Computed values

Fe5NiB6 (space group Amm2, orthorhombic), neutral Fe vacancy (site 2 of 3), 36-site supercell, all Δμ = 0 relative to the elemental phases | BEEF-vdW (remark: doubtful: it includes the strain energy of another functional's geometry) | defect formation energy 1.60 eV